Calculated properties

According to DFT (PBEsol), In2Ga2Sb3As in R3m has an energy of formation of -0.12 eV per atom.
At the EAM (force field) level, FeNi7 in Fm-3m shows a shear modulus (Hill average) of 78.10 GPa, a Young's modulus (Hill average) of 203.3 GPa, an elastic constant C11 of 223.7 GPa, an elastic constant C12 of 144.1 GPa, an elastic constant C44 of 122.3 GPa and a Poisson's ratio (Hill average) of 0.301.
As measured, LiI (Fm-3m) has a band gap of 5.9 eV. According to GW (G0W0 from PBE), lithium iodide (LiI) in Fm-3m has a calculated smallest direct gap of 6.029 eV.
According to EAM (force field), CoPt in Pm-3m (remark: doubtful: the cell is unstable against strain in DFT) has a bulk modulus of 233 GPa.
At the GFN1-xTB (tight binding) level, ordered Sn0.375Si0.625 in P-43m (with the lattice vectors of Si5Ge3) shows a lowest optical phonon at the zone centre (negative if imaginary) of -79.40 cm⁻¹.
According to DFT (PBE), SrAl2ZrO6 in Imm2 has a lattice constant a of 5.365 Å, a lattice constant b of 7.518 Å, a lattice constant c of 5.269 Å, a density of 5.138 g/cm³, a mean distance to the nearest neighbour of 1.974 Å and a shortest distance from Al to its first shell of neighbours of 1.854 Å.
According to DFT (PBE), Hf2Ti2C3N in R3m (uniaxial strain ∥ [1-100]: -1.6%) has a density of states within about 0.2 eV of the Fermi level of 0.185 states/eV per atom, an energy relative to the unstrained cell of 4.106 meV/atom and a uniaxial stress, positive in tension of -7.285 GPa.
According to RPBE, Fe5B2Si in I4/mcm has a density of states within about 0.4 eV of the Fermi level of 0.828 states/eV per atom, a spin polarisation near the Fermi level of -41.02 % and a largest spin moment on one atom of 2.113 μB.
At the LAK level, potassium copper trichloride (KCuCl3) in Pm-3m (with the lattice vectors of KCdCl3) shows a density of states within about 0.2 eV of the Fermi level of 0.274 states/eV per atom, a spin polarisation near the Fermi level of -71.56 % and a largest spin moment on one atom of 0.574 μB.
According to r2SCAN meta-GGA, MgBe2As2 in P-3m1 has a volume of 15.9 Å³ per atom.
At the DFT (PBE) level, TiTa2NbC4 in P2/m (+1.6% uniaxial strain along [010]) shows a volume of 11.1 Å³ per atom.
At the DFT (PBEsol) level, Fe3Co7 in Amm2 (ε_biax = +2% in the (001) plane) shows a volume of 10.8 Å³ per atom.
According to DFT (PBE), silver(II) oxide (AgO) in P21/c ((001) plane strained biaxially by +1.6%, remaining dimensions unchanged) has a lowest optical phonon at the zone centre (negative if imaginary) of 50.85 cm⁻¹.
According to DFT (PBEsol), LiAg7O4 in C2/m (ε_biax = -1.5% in the (100) plane) has a lattice constant a of 6.565 Å, a lattice constant b of 6.693 Å, a lattice constant c of 8.997 Å, a density of 6.940 g/cm³, a mean distance to the nearest neighbour of 1.972 Å and a shortest distance from Ag to its first shell of neighbours of 2.034 Å.
At the DFT (PBEsol) level, Fe3Ni3AlSb in Amm2 shows a longest distance from Al to its first shell of neighbours of 2.617 Å.
According to GFN1-xTB (tight binding), ordered W0.75Mo0.25S2 in Imm2 (uniaxial strain ∥ [100]: -2%) has a volume of 16.9 Å³ per atom.